When the (10-10) MoCo5 surface (No. 189) (d_slab = 11.3 Å) is calculated with vdW-DF2, the theoretical band gap is 0.00 eV. When Rb6TeSF2 (Fm-3m) is calculated with HSE, the theoretical band gap is 2.91 eV. We ran HSE06+D3(BJ) on a neutral Se vacancy (site 3 of 4) in In8TeS3Se4 (Pm) (32-atom cell) and found that its theoretical widest gap near the Fermi level is 0.885 eV and its theoretical gap between filled and empty levels is 0.885 eV. We ran r²SCAN on Na2ZnSnSSe3 (No. 8) and found that its theoretical band gap is 0.77 eV. We ran PET-MAD-S 1.6 (machine-learned potential) on neutral antisite Al on the Ir sublattice (AlIr) (site 3 of 3) in La2Ir4AlSn3 (No. 115) (30 atoms per supercell, pure elements as reference) and found that its formation energy is 0.89 eV. We ran SevenNet-0 (machine-learned potential) on the (0001) Pd3AuBi6Sb2 surface (No. 148) (d_slab = 4.0 Å) (remark: doubtful: the cells may differ in a second way, such as a distortion that only some of them made, so their differences needn't come from the stated change) and found that its surface energy is 0.19 J/m². When the (10-10) Fe2PtNi surface (No. 166) (d_slab = 6.8 Å) is calculated with r²SCAN, the density of states within about 0.2 eV of the Fermi level is 0.766 states/eV per atom, the spin polarisation near the Fermi level is -61.25 % and the largest spin moment on one atom is 3.148 μB. We ran AM05 on a neutral Co vacancy (VCo) (next to 6 Co, 2 Ru and 4 Ta) in Ta2Ru3Co3 (No. 99) (32-atom supercell) and found that its density of states within about 0.4 eV of the Fermi level is 1.170 states/eV per atom. We ran r²SCAN on Ca3AuSn3Ge2 (No. 157) and found that its density of states within about 0.4 eV of the Fermi level is 0.375 states/eV per atom. When W4Ta7Mo5 (No. 215) is calculated with MS-PBEl, the reflectance at 589 nm is 54.27 %, the refractive index at 589 nm is 3.174, the extinction coefficient at 589 nm is 3.216 and the extinction coefficient at 193 nm is 3.495. When the (11-20) surface of CaHgI2 (R-3m) (15.4 Å film) is calculated with HSEsol, the ionization energy is 6.16 eV. We ran SevenNet-0 (machine-learned potential) on Zn incorporated on the Mo sublattice (ZnMo) in A15 Mo3Ge (1-in-24 replacement) and found that its substitution energy is 0.73 eV.